| crystal | space group | system | theory | remark | result |
|---|---|---|---|---|---|
| InAlGaAs3 | C2221 | (110) surface, 11.0 Å film | r2SCAN | doubtful: it includes the strain energy of another functional's geometry | γ_surf 1.31 J/m2 |
| LaAlH6 | R-3m | (11-20) surface, 6.4 Å film | r2SCAN | - | electron affinity (EA) 2.70 eV |